Calculated properties

| Formula | Functional | Remark | Calculated optical band gap (Tauc) [eV] | RI at 633 nm |
|---|---|---|---|---|
| amorphous 49.3Ta2O5–50.7TiO2 (mol%) | r2SCAN with HSE06's shift | a learned potential made the glass | 4.27 | 2.212 |
| amorphous 31.5In2O3–37.8SnO2–22.4WO3–8.4Ga2O3 (mol%) | r2SCAN with HSE06's shift | a learned potential made the glass | 3.10 | 2.052 |